Formula, System, Functional, Remark, C 1s core-electron binding energy shift (ΔCEBE) relative to C bound to 3 H and C in an isolated SiH3(NiPr2) molecule [eV], "C 1s chemical shift in the initial-state approximation, referenced to carbon bonded to 3 H and one C in the free SiH3(NiPr2) molecule [eV]"
"dried amorphous SiO2, with strained, exposed Si and 1.4 free OH per nm²", "C atom (in C6H16NSi; bonded to 3 H and C; one of 4 alike) of reacted SiH3(NiPr2) (split into C6H16NSi (on O) and H (on Si)), coverage 0.69 per nm²", r2SCAN ΔSCF on r2SCAN+rVV10 geometries, "not checked against measurements; one small patch, and a learned potential made the glass; the surface is metastable, as it has a lower form; other products may be lower", -0.24, 0.43